According to r²SCAN-D4//ωB97X-D3(BJ), the insertion IrH(PF3)4(g) + SiH2(g) → Ir(SiH3)(PF3)4(g) (remark: the same calculation in ωB97M-V missed its lab check on transition metals' reaction enthalpies) has a reaction enthalpy at 298 K of -282.9 kJ/mol. According to HISS, C on O's site near the interface of amorphous SiO2 on amorphous InGaZnO4 (4.0 Å into the amorphous InGaZnO4 from interface 1) (remark: one site in one model; a metastable level in HSE06; the glass itself may hold the carrier; includes a wider rearrangement of the stack; an unsure charge correction; the same calculation in HSE06 missed its lab check) has a transition level above valence band of amorphous InGaZnO4 (+5/+4) of 0.75 eV. According to r²SCAN with a full core hole, an O atom (neighbours Zn at 1.93 Å (which has 4 O), Zn at 1.94 Å (4 O), Ga at 2.02 Å (5 O), In at 2.25 Å (6 O)) in amorphous In-Ga-Zn-O (In:Ga:Zn = 5:1:6) (sample 6, generated by quenching, no defect introduced, smeared by 1 eV, energy axis anchored to the peak position measured for ZnO) (remark: such values missed their lab check; a learned potential made the glass) has an onset of the O K-edge absorption (where the cross-section reaches 0.25 Mb) of 532.27 eV, a centroid of the O K-edge absorption (over 528 to 548 eV) of 538.58 eV, a peak energy of the O K-edge absorption (1st of 2 peaks) of 534.9 eV and a peak energy of the O K-edge absorption (2nd of 2 peaks) of 537.6 eV. At the PBEsol ΔSCF on r²SCAN+rVV10 geometries level, a Si atom (in Cl3Si; bonded to 3 Cl, and to O of the surface) of reacted SiCl4 (split into Cl3Si (on La and O) and Cl (on La)) on bare hexagonal La2O3(0001) (coverage 0.83 per nm²) (remark: its lab check passed, but had no case like this; other products may be lower; a little less sure, as it converged slowly) shows a core-level Si 2p3/2 binding energy (from the vacuum level of the adsorbate-free surface, calibrated to one measured line) of 107.94 eV. At the r2SCAN level, an O atom (bonded to 1 In, 1 Ga and 2 Zn; 3.86 Å from the defect) at interstitial H (charge -1; as a hydroxyl; nearest metals Ga at 2.3 Å, Ga at 2.4 Å, In at 2.8 Å, In at 2.8 Å and Zn at 2.9 Å) in amorphous In-Ga-Zn-O (In:Ga:Zn = 1:1:2) (remark: not checked against measurements; a learned potential made the glass; it may ionize in a larger cell; metals trap two of the electrons, and in HSE06 such forms are almost never as stable as charge +1; includes a lasting rearrangement of the glass; without the cell's charged background, about 0.2 eV higher per unit of positive charge; with the core hole its sign may differ) shows an initial-state O 1s binding-energy shift (relative to its element's mean in the defect-free film) of 0.19 eV and an initial-state O 1s binding-energy shift (relative to the same atom without the defect) of -0.14 eV. According to B3LYP-D4/C-PCM, the second transition state in the aqueous cleavage of the Si-N bond of Si(SiH3)3-NHSiH3 (a cluster model of silicon-rich nitride) by water (3 further explicit waters, in pure water, associative path; at this point: Si-N breaks and H transfer) has a Si-N distance (bond to the leaving group) of 1.839 Å and a magnitude of the imaginary frequency of 586 cm-1. At the ωB97M-V with measured sublimation enthalpies level, the reaction Ru(dmbd)(CO)3(g) + 3 CH3OH(g) → Ru(s) + dmbd(g) + 6 HCHO(g) (dmbd: 2,3-dimethylbutadiene) (remark: this method missed its lab check) shows a reaction enthalpy at 298 K of 4.31 eV. At the r²SCAN+rVV10 level, polar orthorhombic (Pca21) HfO2 with Sr on 3.12% of the cation sites and Nb on 6.25% of the cation sites (stress-free, one quasi-random Hf29Nb2SrO64 cell, uniform polarization reversal with oxygen crossing the cation planes, through Pbcm) (remark: not checked against measurements) shows a switching barrier of 153.7 meV per formula unit, an energy of the reversed state relative to the start, with the dopants left in place of -1.0 meV per formula unit and a spontaneous polarization (half the charge switched along c) of 67.4 μC/cm². According to transition-state theory on RPBE with r²SCAN+rVV10's prefactor, an Ir monomer at a close-packed step on W(110) (remark: the same calculation in r2SCAN+rVV10 missed its lab check on barriers) has a rate per path of descending the step by a hop (25 °C) of 9.6e-07 s⁻¹ and a rate per path of descending the step by a hop (100 °C) of 0.0041 s⁻¹. According to rev-vdW-DF2, an ordered monolayer of the carboxylic acid C8H8O2 (R-COOH → RCOO* + H*, R = benzyl, H* on a surface anion) on bare rutile SnO2(110) (2.33 molecules per nm², 1 per cell) (remark: sensitive to the slab's thickness) has a mean number of bonds to the surface of 2 per molecule and a mean bond length from the molecule's O to the surface's Sn of 2.19 Å. According to r²SCAN+rVV10, the short-circuited TiN(111)/Pca2_1-ZrO2(001)/TiN(111) heterostructure with each electrode terminated by its Ti plane (8 cation planes thick, rock-salt TiN strained to fit the film, abrupt single-domain model, polarization counted from cubic fluorite, with 1/2 H added for each outermost cation at its top interface, polarized away from the top interface) (remark: the same calculation in HSE06 missed its lab check; a band edge is near the Fermi level in r2SCAN+rVV10, so carriers may spill into the film; electrons in the film probably pin an interface's barrier) has an electron barrier (interface that the polarization points away from) of 0.72 eV, an electron barrier (interface that the polarization points toward) of 0.26 eV, a hole barrier (interface that the polarization points away from) of 3.72 eV and a hole barrier (interface that the polarization points toward) of 4.17 eV. At the r2SCAN level, an excess boron atom in a-TiSi (in one cell, at the most stable site, with nearby atoms Si 2.00, Si 2.04, Si 2.04, Ti 2.34, Ti 2.47, Ti 2.49, Ti 2.54, Ti 2.60, Ti 2.74 Å away) (remark: a learned potential made the glass) shows a Bader charge of B of -2.05 e, a rough partial volume of B of 2.9 Å³ and a largest displacement of a host atom (one of Si) of 0.64 Å. According to rev-vdW-DF2 with HSE06 band edges, a Sc substitutional on Ge in Ge4Se3S [P-1, #2] (ordered alloy, 2i site coordinated by 1 S and 2 Se, average bond length 2.53 Å, elemental reservoirs) (remark: not checked against measurements) has a formation energy with Fermi level in mid gap of -2.39 eV and a most stable charge with Fermi level in mid gap of 1 e. At the binary-encounter-Bethe (BEB) theory on G0W0 levels//ωB97X-D3(BJ) level, gaseous HfO(OH)2 (name: dihydroxooxohafnium) (remark: not checked against measurements) shows a total electron-impact ionization cross section at 100 eV of 10.6 Å², a total electron-impact ionization cross section at 200 eV of 8.89 Å², a total electron-impact ionization cross section at 500 eV of 5.47 Å² and a total electron-impact ionization cross section at 1000 eV of 3.38 Å². According to HSE06, Br in an interstitial position in tetragonal GeO2 (at the global minimum of its migration energy profile) (remark: a rival form or path lies close; not checked against measurements) has a lowest principal value of the elastic dipole (positive if it expands the crystal) (charge -1, Fermi level at the valence band top) of 16.8 eV, a middle principal value of the elastic dipole (positive if it expands the crystal) (charge -1, Fermi level at the valence band top) of 47.8 eV and a highest principal value of the elastic dipole (positive if it expands the crystal) (charge -1, Fermi level at the valence band top) of 55.9 eV. At the r²SCAN ΔSCF on r²SCAN+rVV10 geometries level, an O atom (bonded to O and Si of the surface) of reacted atomic O (turned into HO2 (with OH from the slab, on Si)) on hydroxylated α-quartz SiO2(10-10) with 7.6 vicinal silanol groups per nm² (surface coverage 0.76 nm⁻²) (remark: its lab check passed, but had no case like this; other products may be lower; less sure, as electrons probably drifted into a level that the hole pulls down) shows a core-level O 1s binding energy (from the vacuum level of the adsorbate-free surface, calibrated to one measured line) of 539.37 eV, a core-level O 1s binding-energy shift (relative to the substrate's own line) of 1.25 eV and a final-state (screening) part of the O 1s shift (relative to the substrate's own line) of 0.11 eV. According to HSE06 ΔSCF on r²SCAN+rVV10 geometries, a C atom (bonded to H and 2 C, and to Si of the surface) of intact adsorbed HfCp(NMe2)3 on bare β-Si3N4 (0001) surface (surface coverage 0.67 nm⁻²) (remark: not checked against measurements; the surface is metastable, as it has a lower form; partly dissociated, with a bond stretched by over 18%; at best metastable, as a reacted form is lower) has a core-level C 1s binding-energy shift (relative to C bonded to H, 2 C and Hf in gaseous HfCp(NMe2)3) of -0.03 eV. According to TASK on r²SCAN geometries, Zn2SnO4 (P4122) with Si at 1.5×10²¹ cm⁻³ on 12.5% of Sn sites (periodic neutral impurities, r2SCAN lattice of the undoped host, spin-orbit coupling neglected) (remark: not checked against measurements) has a shift on doping of the lowest level into which the valence band edge splits of -0.004 eV, a spectral weight of the lowest level into which the valence band edge splits of 73 %, a shift on doping of the second-lowest level into which the valence band edge splits of 0.131 eV and a spectral weight of the second-lowest level into which the valence band edge splits of 22 %. According to HSE06, an O vacancy near the interface of SiO2 on Si0.5Ge0.5(001) at the in-plane lattice constant of Si (5.7 Å into the amorphous SiO2 from interface 1, total charge 0, reaction: Si-Si + HF → Si-F + H-Si) (remark: one path at one site in one model; the reactants have a lower arrangement; not checked against measurements) has an energy of the initial state relative to the neutral site alone and HF in the gas of 0.17 eV. According to PBEsol ΔSCF on r²SCAN+rVV10 geometries, an N atom (bonded to 2 C and Hf; one of 2 alike) of intact adsorbed Hf(NMe2)4 on bare (111)-oriented palladium surface (surface coverage 0.95 nm⁻²) (remark: its lab check passed, but had no case like this) has a core-level N 1s binding energy (from the Fermi level, calibrated to one measured line) of 397.65 eV. According to G0W0@ωB97X-D3(BJ)//ωB97X-D3(BJ), gaseous ZnMe(Me-amd) (name: (N,N'-dimethylacetamidinato)(methyl)zinc) (remark: not checked against measurements) has a binding energy of occupied level 14 (counted from the highest, with levels of like energy grouped) of 16.5 eV, a binding energy of occupied level 15 (counted from the highest, with levels of like energy grouped) of 16.5 eV, a binding energy of occupied level 16 (counted from the highest, with levels of like energy grouped) of 17.3 eV, a binding energy of occupied level 17 (counted from the highest, with levels of like energy grouped) of 21.1 eV, a binding energy of occupied level 18 (counted from the highest, with levels of like energy grouped) of 21.2 eV and a binding energy of occupied level 19 (counted from the highest, with levels of like energy grouped) of 22.9 eV. At the RPBE level, migration of the complex of substitutional W and a vacancy on Rh sites along the Σ3 (111) symmetric tilt grain boundary about [1-10] in CsCl-structured RhAl (remark: not checked against measurements; a path might leave an antisite behind) shows a migration barrier (along [1-10]) of 2.46 eV, a migration barrier (along [11-2]) of 2.46 eV, a migration barrier in the easiest direction minus the bulk's of -1.05 eV and a migration barrier in the easiest direction minus the bulk's, plus the segregation energy of -1.78 eV. At the PBEsol ΔSCF on HSE06 geometries level, an O atom (bonded to 3 Al at 1.72 to 1.91 Å; 2.6 Å from the defect's centre; 5.3 Å into the amorphous Al2O3 from the interface) at an O vacancy (charge +2; 5.2 Å into the amorphous Al2O3 from the interface) in a stack of a-Al2O3-coated a-SiO2 (remark: atoms' shifts narrowly missed their lab check; one small model of the interface; includes a wider rearrangement of the stack) shows a core-level O 1s binding-energy shift (relative to the same atom without the defect) of 0.48 eV, an initial-state part of the O 1s shift (relative to the same atom without the defect) of 0.43 eV and a final-state (screening) part of the O 1s shift (relative to the same atom without the defect) of 0.05 eV. At the r2SCAN level, an O atom (bonded to 1 In and 3 Ga at 1.90 to 2.24 Å) in non-crystalline In-Ga oxide of metal composition In:Ga = 1:2 (undefected host, quenched structure no. 3) (remark: such values missed their lab check; a learned potential made the glass) shows a quadrupole coupling C_Q of ¹⁷O of 1.60 MHz and a field-gradient asymmetry η of 0.08.